According to r2SCAN with hybrid band edges, amorphous Be0.8Ca0.2O1 on 4H-SiC (remark: a learned potential made the glass; this method failed a lab check: barrier for electrons) has an electron barrier height of 1.328 eV.
According to r2SCAN+rVV10 with HSE06 band edges, the lead(001)/calcium molybdate (001) interface has a Schottky barrier to the conduction band of 0.52 eV.
At the r2SCAN+rVV10 level, tetragonal ditantalum silicide (112) deposited on cubic carbon(111) shows a minimum interfacial distance of 1.99 Å.
According to r2SCAN+rVV10, full-Heusler Co2MnAl(111) deposited on cubic thorium dioxide (111) has a minimum interfacial distance of 1.85 Å and an interface dipole potential of 1.30 eV.
At the r2SCAN with HSE06 band edges level, Mo5Si3 on InGaAs2(001) (remark: this method failed its lab check) shows a Schottky barrier to the conduction band of -0.01 eV and a Schottky barrier to the valence band of 0.53 eV.
According to r2SCAN with HSE06 band edges, pentavanadium trisilicide in contact with gallium antimonide (001) (remark: this method failed its lab check) has a Schottky barrier to the conduction band of 0.48 eV and a Schottky barrier to the valence band of 0.06 eV.
According to r2SCAN with HSE06 band edges, ScNi2 in contact with gallium phosphide (001) (remark: this method failed its lab check) has a Schottky barrier to the conduction band of 1.02 eV and a Schottky barrier to the valence band of 1.22 eV.
At the r2SCAN+rVV10 with HSE06 band edges level, rhombohedral Ge4As2Te7(0001) covered by cubic tantalum carbide (100) (remark: this method failed a lab check: a barrier's change between two metals on one substrate) shows a Schottky barrier to the valence band of 0.23 eV.
According to r2SCAN+rVV10 with HSE06 band edges, rhombohedral alumina(0001) covered by cubic MgAg(111) (remark: this method failed a lab check: a barrier's change between two metals on one substrate) has a Schottky barrier to the conduction band of 3.74 eV and a Schottky barrier to the valence band of 4.46 eV.
At the r2SCAN level, MoTi on amorphous Al2O3 (remark: a learned potential made the glass) shows a work function of the separated electrode of 3.683 eV and a work per unit area to separate the interface without relaxation of 2.922 J/m^2.
At the r2SCAN+rVV10 level, tetragonal lead titanate (100) deposited on trigonal tin diselenide (0001) shows a W_sep of 0.35 J/m^2, a minimum interfacial distance of 3.10 Å and an interface dipole potential of 0.21 eV.
At the r2SCAN+rVV10 with HSE06 band edges level, rhombohedral molybdenum disulfide (0001) covered by cubic zirconium nitride (100) (remark: this method failed a lab check: a barrier's change between two metals on one substrate) shows a Schottky barrier to the conduction band of 0.37 eV and a Schottky barrier to the valence band of 1.04 eV.